| compound | symmetry | system | functional | remark | result |
|---|---|---|---|---|---|
| TiCuAl2 | P1 | neutral Cu-on-Al antisite (next to 9 Al and 3 Cu), 36-atom cell | r2SCAN meta-GGA | - | DOS within ~0.4 eV of E$_{F}$ 0.634 states/eV per atom |
| Ta$_{4}$CrFe$_{3}$ | P4/mmm, no. 123 | - | DFT (PBEsol) | - | DOS within ~0.4 eV of E$_{F}$ 0.816 states/eV per atom; spin polarisation of the electronic states near the Fermi level 41.42 %; highest spin magnetic moment among all atomic sites 1.049 Bohr magnetons |
| Sr3RuO6 | R-3 | neutral Sr vacancy, 40-atom cell | r2SCAN+rVV10 | - | DOS within ~0.4 eV of E$_{F}$ 0.331 states/eV per atom; spin polarisation of the electronic states near the Fermi level 94.24 %; total spin magnetic moment of the cell 6 Bohr magnetons; highest spin magnetic moment among all atomic sites 1.000 Bohr magnetons |
| TiTaMoAl | P4mm, no. 99 | - | MS1 | - | DOS within ~0.4 eV of E$_{F}$ 0.538 states/eV per atom |
| Rh$_{5}$Cu$_{2}$ | Immm, no. 71 | - | HSE12 | - | DOS within ~0.4 eV of E$_{F}$ 0.671 states/eV per atom |
| Y$_{2}$IrRh | Fm$\bar{3}$m, no. 225 | substitutional palladium impurity at the iridium site, 1 out of 8 | vdW-DF2 | - | DOS within ~0.4 eV of E$_{F}$ 0.479 states/eV per atom |
| ZrNi2Si2 | I4/mmm | Cr substituting for Zr, 1 in 5 | r2SCAN meta-GGA | - | DOS within ~0.4 eV of E$_{F}$ 0.557 states/eV per atom; spin polarisation of the electronic states near the Fermi level 3.25 %; total spin magnetic moment of the cell 2.379 Bohr magnetons; highest spin magnetic moment among all atomic sites 3.623 Bohr magnetons |
| Zr$_{2}$WTiTe$_{8}$ | P$\bar{1}$, no. 2 | substitutional scandium impurity at the zirconium site, 1 out of 6 | optB88-vdW | - | DOS within ~0.4 eV of E$_{F}$ 0.536 states/eV per atom |
| Sc2Ir6B | Fm-3m | - | TM | - | DOS within ~0.4 eV of E$_{F}$ 0.480 states/eV per atom |
| RuI$_{3}$ | P6$_{3}$/mcm, no. 193 | - | vdW-DF-cx | doubtful: the cell's symmetry or starting geometry may have kept it from a lower structure | DOS within ~0.4 eV of E$_{F}$ 0.921 states/eV per atom |
| Ba2AgB2O6 | C2/m | neutral Ag vacancy, 66-atom cell | HLE17 | - | DOS within ~0.4 eV of E$_{F}$ 0.135 states/eV per atom |
| SrPd2GaSi | P4/nmm | - | HSE06 hybrid DFT | - | DOS within ~0.4 eV of E$_{F}$ 0.469 states/eV per atom |